{"compound": "TlP5", "space_group": "Pmc21", "method": "DFT (r2SCAN)", "band gap pressure coefficient [meV/GPa]": -112, "theoretical change in band gap per unit volumetric strain [eV]": 2.18, "theoretical rate of change of the minimum vertical gap with the natural logarithm of volume [eV]": -0.17, "incompressibility K [GPa]": 19.4}
{"compound": "GaTiV3Se8", "space_group": "R3m", "method": "DFT (r2SCAN)", "band gap pressure coefficient [meV/GPa]": -33.7, "theoretical change in band gap per unit volumetric strain [eV]": 2.04, "theoretical rate of change of the minimum vertical gap with the natural logarithm of volume [eV]": 2.81, "logarithmic derivative of the magnetic moment with respect to volume": 0.24, "incompressibility K [GPa]": 60.4}
{"compound": "FeCr(PO4)2", "space_group": "P21/m", "method": "r²SCAN+U", "band gap pressure coefficient [meV/GPa]": -4.3, "theoretical change in band gap per unit volumetric strain [eV]": 0.33, "theoretical rate of change of the minimum vertical gap with the natural logarithm of volume [eV]": 0.37, "logarithmic derivative of the magnetic moment with respect to volume": 0.05, "incompressibility K [GPa]": 75.8}
{"compound": "BiMoO4", "space_group": "Pnc2", "method": "r²SCAN+U", "band gap pressure coefficient [meV/GPa]": -8.1, "theoretical change in band gap per unit volumetric strain [eV]": 0.86, "theoretical rate of change of the minimum vertical gap with the natural logarithm of volume [eV]": 0.50, "logarithmic derivative of the magnetic moment with respect to volume": 0.11, "incompressibility K [GPa]": 106}
{"compound": "BaYAuSe3", "space_group": "Cmcm", "method": "r²SCAN+rVV10", "band gap pressure coefficient [meV/GPa]": -22.0, "theoretical change in band gap per unit volumetric strain [eV]": 1.17, "theoretical rate of change of the minimum vertical gap with the natural logarithm of volume [eV]": 0.49, "incompressibility K [GPa]": 53.3}
{"compound": "KClF4", "space_group": "I4/mcm", "method": "DFT (r2SCAN)", "band gap pressure coefficient [meV/GPa]": 6.7, "theoretical change in band gap per unit volumetric strain [eV]": -0.16, "theoretical rate of change of the minimum vertical gap with the natural logarithm of volume [eV]": -0.42, "incompressibility K [GPa]": 24.3}
{"compound": "C6H6N2S", "space_group": "P21/c", "method": "r²SCAN+rVV10", "band gap pressure coefficient [meV/GPa]": 9.0, "theoretical change in band gap per unit volumetric strain [eV]": -0.11, "theoretical rate of change of the minimum vertical gap with the natural logarithm of volume [eV]": 0.06, "incompressibility K [GPa]": 12.5}
{"compound": "Bi4SnTe7", "space_group": "P-3m1", "method": "r²SCAN+rVV10", "band gap pressure coefficient [meV/GPa]": -118, "theoretical change in band gap per unit volumetric strain [eV]": 3.45, "theoretical rate of change of the minimum vertical gap with the natural logarithm of volume [eV]": 3.45, "incompressibility K [GPa]": 29.3}